DFT results

ZnInVF6 in C2, (10-1) surface, ending in F over ZnInVF4
functional: r2SCAN+U
occupied surface-state level above the bulk VBM: 0.20 eV
direction-averaged surface stress (tensile positive): 0.0 N/m

In2S3 in I41/amd, interstitial In
functional: DD-RSH-CAM
remark: further charges may be stable
(3+/2+) charge transition level above the VBM: 2.10 eV
(3+/2+) charge transition level below the CBM: 0.15 eV